Formula & System & Theory & Remark & Result \\
\hline
CH3NCH2CH on Ni/Si-terminated NiSi(111) & - & rev-vdW-DF2 & - & net Bader charge of the adsorbate -1.89 e; adsorbate-induced work function change, one adsorbate per 1.16 nm² -0.59 eV; wavenumber of the stiffest harmonic adsorbate mode 2998 cm-1 \\
C2H6 on hydroxylated monoclinic ZrO2(-111) with 4.5 bridging OH per nm² & associative (non-dissociative) adsorption at 0.75 nm⁻² & r²SCAN+rVV10 & not checked against measurements & binding energy to the surface (negative if bound) -0.38 eV \\